Computed values

HNMe2 adsorbed on Mo(110), with half a layer of O in threefold hollows (2×1), coverage 0.89 per nm², intact / r2SCAN+rVV10 / shortest bond length between an N atom of the adsorbate and an Mo atom of the surface 2.38 angstrom / shortest N-H···O hydrogen bond length, from adsorbate H to acceptor O 2.23 angstrom / largest change in C-N bond length on adsorption 0.029 angstrom
NH₂/β-Mo₂N(001) (clean surface), coverage 0.69 per nm², intact / vdW-DF2 (remark: the surface is metastable, as it has a lower form) / shortest bond length between an N atom of the adsorbate and an Mo atom of the surface 2.24 angstrom